First-principles data

- α-cristobalite SiO2(101) with 4.9 single silanols per nm², N atom (in C4H11N2, which has no bond to the surface; bonded to H and 2 C; donating an H bond to O; N-C 1.32 to 1.45 Å) of reacted N,N'-dimethylacetamidine (turned into C4H11N2 (with H from the slab, with no bond to the surface)), coverage 0.61 per nm²: PBEsol ΔSCF on r2SCAN+rVV10 geometries (remark: its lab check passed, but had no case like this; other products may be lower) N 1s core-level binding energy (CLBE, from the surface's pre-adsorption vacuum level, aligned to one measured peak) 406.31 eV
- β-Si3N4(0001) with 6.0 NH2 and 6.0 NH per nm², N atom (in C7H13HfN2; bonded to 2 C and Hf; accepting an H bond from N) of the adsorbed product of the step N-Hf(C5H5)(NMe2)2* + NH3 → N-Hf(C5H5)(NH2)(NMe2)* + HNMe2 (earlier: HfCp(NMe2)3 binds at N-H and loses NMe2 as HNMe2), coverage 0.67 per nm²: r2SCAN ΔSCF on r2SCAN+rVV10 geometries (remark: its lab check passed, but had no case like this; the product may have lower forms) N 1s core-level binding energy (CLBE, from the surface's pre-adsorption vacuum level, aligned to one measured peak) 401.83 eV, N 1s chemical shift referenced to the substrate's own N 1s line 1.41 eV, N 1s initial-state shift vs. the substrate line 1.05 eV, core-hole screening contribution to the N 1s BE shift relative to the substrate signal 0.36 eV